First-principles data

Task: estimate the DFT-PBEsol result for a neutral As vacancy (site 3 of 4) in Al6PAs4Sb in P3m1 (48-atom cell) (remark: doubtful).
Answer: net spin magnetic moment per cell 0.461 μB and maximum spin magnetic moment on a single atom 0.077 μB

Task: estimate the r2SCAN+D4 result for a neutral silicon vacancy (V_Si) in orthorhombic LiSi2N3 in Cmc21 (36-site supercell).
Answer: net spin magnetic moment per cell 4 μB and maximum spin magnetic moment on a single atom 1.062 μB